{"formula": "Au₅Cd", "sg": "P-62m, no. 189", "xc": "PBEsol", "bulk modulus K [GPa]": 156}
{"formula": "W₃VC₄", "sg": "Amm2, no. 38", "xc": "PBEsol", "bulk modulus K [GPa]": 377}
{"formula": "AuRhS₂", "sg": "R-3m, no. 166", "xc": "SevenNet-l3i5 (machine-learned potential)", "bulk modulus K [GPa]": 106}
{"formula": "TiMoSb", "sg": "I4mm, no. 107", "xc": "PBEsol", "bulk modulus K [GPa]": 168}
{"formula": "Mo8NbW", "sg": "P-1", "xc": "PBEsol", "bulk modulus K [GPa]": 275}
{"formula": "Au₃TaSe₄", "sg": "P-43m, no. 215", "xc": "PET-OMAD-S (machine-learned potential)", "bulk modulus K [GPa]": 35}
{"formula": "Ba₂FeInO₆", "sg": "Fm-3m, no. 225", "xc": "PBEsol", "remark": "not the ground state", "bulk modulus K [GPa]": 149}
{"formula": "MnAu₂Ga", "sg": "Fm-3m, no. 225", "xc": "HSEsol", "bulk modulus K [GPa]": 123}
{"formula": "In₂AlGaTeSe₃", "sg": "Cm, no. 8", "xc": "PET-MAD-S 1.6 (machine-learned potential)", "bulk modulus K [GPa]": 21}
{"formula": "Rb6ICl5", "sg": "P-62m", "xc": "PET-OMAD-S (machine-learned potential)", "bulk modulus K [GPa]": 14}
{"formula": "CuSiPS", "sg": "R3m, no. 160", "xc": "PBEsol", "bulk modulus K [GPa]": 100}
{"formula": "Sc3Ti3W2Zn4", "sg": "I4/mmm", "xc": "PBEsol", "bulk modulus K [GPa]": 111}
{"formula": "Al₃Ga₂As₅", "sg": "R3m, no. 160", "xc": "GFN1-xTB (tight binding)", "bulk modulus K [GPa]": 62}
{"formula": "MgZn₂SeTeS", "sg": "Cm, no. 8", "xc": "r2SCAN", "bulk modulus K [GPa]": 56}
{"formula": "BaB₂HfO₆", "sg": "R-3c, no. 167", "xc": "PBEsol", "bulk modulus K [GPa]": 99}
{"formula": "Ta₂WReP₄", "sg": "P-6m2, no. 187", "xc": "PBEsol", "bulk modulus K [GPa]": 238}
{"formula": "NiPtPd₈Bi₂", "sg": "C2/m, no. 12", "xc": "MACE-MPA-0 (machine-learned potential)", "bulk modulus K [GPa]": 145}
{"formula": "Ti3Mo5", "sg": "Fmmm", "xc": "PET-MAD-S 1.6 (machine-learned potential)", "bulk modulus K [GPa]": 163}
{"formula": "Rh₂Ni₃", "sg": "Immm, no. 71", "xc": "SevenNet-l3i5 (machine-learned potential)", "bulk modulus K [GPa]": 228}
{"formula": "ZrAuAl", "sg": "P-6m2, no. 187", "xc": "MACE-MPA-0 (machine-learned potential)", "bulk modulus K [GPa]": 120}
{"formula": "InAlSe3", "sg": "R3c", "xc": "PET-OMAD-S (machine-learned potential)", "bulk modulus K [GPa]": 70}
{"formula": "SrHe₂TiF₆", "sg": "Fm-3m, no. 225", "xc": "LDA", "bulk modulus K [GPa]": 62}
{"formula": "Ca₂CuN₂", "sg": "I4/mmm, no. 139", "xc": "PBEsol", "bulk modulus K [GPa]": 92}
{"formula": "HgBe₃S₃Se", "sg": "R3m, no. 160", "xc": "PET-OMAD-S (machine-learned potential)", "bulk modulus K [GPa]": 75}
{"formula": "La₃Pt₆CuAu₂", "sg": "C2/m, no. 12", "xc": "PET-OMat-S (machine-learned potential)", "bulk modulus K [GPa]": 122}
{"formula": "BaAg2Al3", "sg": "P6/mmm", "xc": "PBEsol", "bulk modulus K [GPa]": 71}
{"formula": "CsNaK₄I₆", "sg": "C2/m, no. 12", "xc": "PBEsol", "bulk modulus K [GPa]": 12}
{"formula": "Y₄Si₂N", "sg": "I4/mmm, no. 139", "xc": "PBEsol", "bulk modulus K [GPa]": 91}
{"formula": "MgYAgAu", "sg": "I4/mmm, no. 139", "xc": "PET-OMAD-S (machine-learned potential)", "bulk modulus K [GPa]": 74}
{"formula": "Rb2ZrCl2Br4", "sg": "C2/m", "xc": "PET-MAD-S 1.6+D3(BJ) (machine-learned potential)", "bulk modulus K [GPa]": 17}
{"formula": "AgGa₂PTe₂", "sg": "I-4m2, no. 119", "xc": "SevenNet-0 (machine-learned potential)", "bulk modulus K [GPa]": 45}
{"formula": "K₂CrH₅", "sg": "P4/mmm, no. 123", "xc": "PET-OMat-S (machine-learned potential)", "remark": "not the ground state", "bulk modulus K [GPa]": 20}